Calculations on CH3CH2CH2CH* dissociation to CH3CH2CH2C* + H* on the NiSi(111) surface exposing both Ni and Si with rev-vdW-DF2 (remark: not checked against measurements) yield an energy of reaction with all species adsorbed separately of 0.04 eV.

With optB88-vdW//rev-vdW-DF2, we obtain for CHCHCCHCH* → CHCHCCH* + CH* on Mo(110) (remark: not checked against measurements) an energy of reaction with all species adsorbed separately of -0.64 eV.

With LAK + Boltzmann transport with a constant mean free path, we obtain for Sc5Sn3 [P6_3/mcm] (crystal structure from r2SCAN) (remark: not checked against measurements) an orbital contribution to the transverse MR ratio (3-axis avg., B·λ = 100 T·nm) of 2.5 %, an orbital contribution to the transverse MR ratio (3-axis avg., B·λ = 1000 T·nm) of 59 %, an ordinary (orbital) longitudinal magnetoresistance averaged over three axes at a field–mean-free-path product of 100 T nm of 0.84 % and an ordinary (orbital) longitudinal magnetoresistance averaged over three axes at a field–mean-free-path product of 1000 T nm of 17 %.

Calculations on SiMe3(NMe2) adsorbed on hydroxylated bixbyite Y2O3(111), with 3.1 bridging OH per nm² (coverage 0.52 × 10¹⁴ cm⁻², molecular state) with r²SCAN+rVV10 yield a total Bader charge summed over the adsorbate atoms, net of nuclear charge of -0.06 e and a ΔE_vac on adsorption of -0.12 eV.

With r²SCAN + T-matrix and Boltzmann transport, we obtain for a boron-on-silicon substitution in zinc-blende GeSi (ordered model, q = -1, n_def = 1×10²⁰ cm⁻³, without phonon-carrier scattering) (remark: this method missed its lab check on dopants that give free carriers; the real, disordered material conducts heat much less well) an avg. phonon-defect scattering rate (ΔM only, f = 0.5 THz) of 0.00054 ns⁻¹, an avg. phonon-defect scattering rate (ΔM only, f = 1 THz) of 0.0089 ns⁻¹, an avg. phonon-defect scattering rate (ΔM only, f = 1.5 THz) of 0.048 ns⁻¹, an avg. phonon-defect scattering rate (ΔM only, f = 2 THz) of 0.18 ns⁻¹, an avg. phonon-defect scattering rate (ΔM only, f = 3 THz) of 2.0 ns⁻¹ and an avg. phonon-defect scattering rate (ΔM only, f = 4 THz) of 3.4 ns⁻¹.

Calculations on the etch step (*Si)(*SiH)2SiH + H2(g) → (*Si)(*SiH)SiH2 + *SiH2 (H2 breaking the Si-Si chain bond) on Si(110), with one H on each top Si atom (1.25 nm² cell) with HSE06-D3(BJ)//r²SCAN+rVV10 with a ωB97M-V cluster correction (remark: not checked against measurements) yield an adsorption energy ΔE_ads of the unreacted species (more negative = more strongly bound) of -0.04 eV and a reaction energy from separated reactants to product of 0.65 eV.

With ωB97M-V/SMD//B3LYP-D4 with 12 explicit outer waters, we obtain for [SnCl3]- in aqueous media (singlet, trigonal-pyramidal structure) an intrinsic atomic orbital charge summed over the explicit outer waters of -0.24 e.

With r²SCAN ΔSCF on r²SCAN+rVV10 geometries, we obtain for an O atom (bonded to C, and to Ru of the surface; one of 3 alike) of intact adsorbed Mo(CO)6 on bare RuAl(110) (coverage 1.00 per nm²) (remark: its lab check passed, but had no case like this; at best metastable, as a reacted form is lower) a BE(O 1s) relative to the Fermi edge with single-line experimental calibration of 531.03 eV.

Calculations on the reaction MoCl5 → MoCl4* + Cl* at a full inhibitor layer of 1,3-dimethylimidazol-2-ylidene (bound by IMe → C5H7N2* + ½ H2; 3.4 per nm²), less one molecule per cell, on clean (110) surface of tungsten (supercell area 1.48 nm², p_gas = 10 Pa) with transition-state theory on rev-vdW-DF2//r²SCAN+rVV10 (remark: not checked against measurements; an unconfirmed saddle; with estimated vibrations) yield a log10 of the net turnover frequency in s⁻¹ at 250 °C, neglecting competing reactions of 4.1, a log10 of the net turnover frequency in s⁻¹ at 400 °C, neglecting competing reactions of 4.1 and a log10 of the net turnover frequency in s⁻¹ at 550 °C, neglecting competing reactions of 4.0.

With r²SCAN-D4/SMD//B3LYP-D4, we obtain for the aqueous cleavage of the Si-O bond of Si(OH)2-O in the ring Si(OH)2O(SiH2O)4 (a cluster model of SiO2) by HF with H3O⁺ (3 further explicit waters, etchant at 1 mol/L, its parts already together, an alternative to the lowest path found, associative path) (remark: this method missed its lab check) a Gibbs energy of activation at 25 °C taken as the largest increase from the reactants or any preceding minimum of 62.0 kJ/mol.

With scalar-relativistic MP2, we obtain for the Rb–Sn pair (neutral atoms, isolated) (spin-polarized (unrestricted), lowest state found) (remark: unlike r2SCAN's) a Nα − Nβ at R = 0.7 Å of 1.

Calculations on a C atom (in C4H12N, which has no bond to the surface; bonded to 3 H and C; 2.6 Å above the adsorbate-free surface's top heavy atom) of reacted HNEt2 (turned into C4H12N (with H from the slab, with no bond to the surface)) on SiO2 (amorphous, 4.1 surface OH per nm²) (surface coverage 0.69 nm⁻²) with PBEsol ΔSCF on r²SCAN+rVV10 geometries (remark: not checked against measurements; one small patch, and a learned potential made the glass; the surface is metastable, as it has a lower form; other products may be lower) yield a core-level C 1s binding-energy shift (relative to C bonded to 3 H and C in gaseous HNEt2) of 0.70 eV.

Calculations on interstitial N in HfZrO4 [Pc] (polar orthorhombic phase, Hf and Zr in alternate (001) planes, charge 0, spin 1/2, about C1 symmetry, nucleus: Zr with 7 O at 2.03 to 2.27 Å, 4.58 Å from the atom with the most spin) with HSE06 hybrid DFT (remark: the isotropic part lacks core polarization) yield a Zr-91 spin-dipolar hyperfine constant A_dip (A∥ = A_iso + 2A_dip) of -0.65 MHz.

With r2SCAN meta-GGA, we obtain for interstitial hydrogen in amorphous gallium zinc oxide (Ga:Zn = 1:1) (OH species in charge state +1, O–Ga bond length 1.87 Å, O–Zn bond length 2.00 Å, nonbonded H···O 2.48 Å to the next O) (remark: a learned potential made the glass; this method's wavenumbers just missed their lab check) a harmonic ν(O-H) of 3746 cm⁻¹, an O–H bond distance of 0.966 Å and a net charge on H by Bader partitioning of 0.60 e.

With ωB97M-V/SMD//B3LYP-D4, we obtain for the first transition state in the aqueous cleavage of the Si-C bond of Si(OH)3-CH2NH2 (a cluster model of a low-k film, as made or after a plasma) by water (3 further explicit waters, in pure water, associative path; at this point: Si-O forms) a Si(central)–C(leaving) Wiberg index of 0.72, an IAO charge on the central Si atom of 1.80 e, a net atomic charge of the leaving C from IAO population analysis of -0.58 e and a WBI of the forming Si–O bond of 0.21.

With r²SCAN+rVV10, we obtain for one N2 molecule in amorphous Al2SiO5 (at one cell's bottleneck, in a ring of 4 Al, 2 Si and 6 O atoms, centred 1.95 Å from the nearest atom of the undisturbed glass, closest contact N to O 2.46 Å, at the transition state) (remark: a learned potential made the glass; bonds of the glass change) an atoms-in-molecules (AIM) net molecular charge of -0.06 e, an intramolecular bond length of 1.113 Å, a Δr_max of the host atoms of 1.10 Å and an E_strain (glass) of 1.14 eV.

With a collision-limit estimate on r²SCAN-D4//PBE0-D3(BJ), we obtain for the gas-phase reaction Pt(dmae)2 → Pt(dmae) + dmae (dmae: 2-dimethylaminoethoxo) (remark: not checked against measurements) a common logarithm of an upper bound on the high-pressure-limit rate constant in s⁻¹ at 200 °C of -30.5, a common logarithm of an upper bound on the high-pressure-limit rate constant in s⁻¹ at 300 °C of -21.1 and a common logarithm of an upper bound on the high-pressure-limit rate constant in s⁻¹ at 400 °C of -14.6.

Calculations on Rh5B4 [P6_3/mmc] (crystal structure from r2SCAN) with r²SCAN + Boltzmann transport with a constant relaxation time (remark: this method missed its lab check on Hall coefficients for a constant mean free path; a component's sign depends on the scattering that is assumed) yield an ordinary Hall coefficient R0 at 295 K in a weak field parallel to a (negative for electron-like carriers) of 4.79 ×10⁻¹⁰ m³/C, a low-field ordinary Hall coefficient RH at 295 K for B ∥ c of -0.892 ×10⁻¹⁰ m³/C and a directionally averaged low-field Hall coefficient R0 at T = 295 K of 2.90 ×10⁻¹⁰ m³/C.

With transition-state theory with Eckart tunneling on ωB97M-V//ωB97X-D3(BJ), we obtain for the gas-phase ligand exchange MoH2Cp2 + Al(CH3)2Cl → MoHCp2Cl + AlH(CH3)2 (remark: not checked against measurements) a log10 of the fraction of collisions leading to reaction at 100 °C (high-pressure limit) of -19.3, a log10 of the fraction of collisions leading to reaction at 200 °C (high-pressure limit) of -16.6, a log10 of the fraction of collisions leading to reaction at 300 °C (high-pressure limit) of -14.8 and a log10 of the fraction of collisions leading to reaction at 400 °C (high-pressure limit) of -13.5.

Calculations on gaseous AsOF3 (name: trifluorooxoarsenic) with binary-encounter-Bethe (BEB) theory on Hartree-Fock orbitals with an ωB97M-V threshold (remark: not checked against measurements) yield a maximum total electron-impact ionization cross section of 6.54 Å² and an electron kinetic energy at the ionisation cross-section peak (E_peak) of 113 eV.

With GGA-PBEsol, we obtain for interstitial hydrogen in VSi2 [P6_222] (remark: not checked against measurements) a relative formation energy of H (most stable site = 0) under extreme V-rich conditions, at which a native defect forms at no energy cost of 0.00 eV, a relative formation energy of H (most stable site = 0) under extreme Si-rich conditions, at which a native defect forms at no energy cost of 0.45 eV and a relative formation energy of H (most stable site = 0) at chemical potentials midway between the two limits of 0.00 eV.

Calculations on Cl atom transfer from adsorbed CH3Cl to the Al-terminated Al3Ta(110) surface, leaving CH3* with harmonic transition-state theory on rev-vdW-DF2 (remark: this method missed its lab check on barriers) yield a 200 °C forward rate constant, log10(k/s⁻¹) of 6.6, a 300 °C forward rate constant, log10(k/s⁻¹) of 7.7, a 400 °C forward rate constant, log10(k/s⁻¹) of 8.4, a lg(k_rev/s⁻¹) at 300 °C, site-normalised, unit coverages of -8.2 and a log10 of the reactive sticking coefficient at 300 °C of -4.2.

Calculations on a hydrogen-on-nitrogen substitution in α-Si3N4 (Wyckoff 2a site, 3-fold coordinated by Si, mean neighbour distance 1.73 Å) with r²SCAN with HSE06 band edges (remark: a charge may not be stable; the host's gap may be too narrow) yield a (0/-1) CTL above the VBM of 4.26 eV, a (0/-1) CTL below the CBM of 1.87 eV, a (-1/-2) CTL above the VBM of 4.33 eV and a (-1/-2) CTL below the CBM of 1.80 eV.

Calculations on a surface Ir atom (bonded to 9 Ir, and to O of the adsorbate; 0.1 Å above the adsorbate-free surface's top heavy atom) beside intact adsorbed MoO2Cl2 on bare Ir(111) (coverage 0.98 per nm²) with r²SCAN on r²SCAN+rVV10 geometries (remark: partly dissociated, with a bond stretched by over 18%; at best metastable, as a reacted form is lower) yield a ground-state q_Bader(Ir) of 0.18 e and a Q_Bader of Ir (final state, incl. core-hole charge) of 0.02 e.